bixbyite In2O3, pair made of a Ge atom occupying an In lattice site and a Mg atom occupying an In lattice site, charge +1, spin 1/2, on the In site with 6 O at a mean 2.18 Å and the In site with 6 O at a mean 2.19 Å, about C1 symmetry, nucleus: In with 5 O at 2.09 to 2.19 Å, 2.6 Å from the atom with the most spin
functional: HSE06
remark: a lower, rearranged state exists; the isotropic part lacks core polarization
isotropic ¹¹⁵In hyperfine coupling a: -187 MHz
axial ¹¹⁵In hyperfine coupling b (A∥ = a + 2b): 1.42 MHz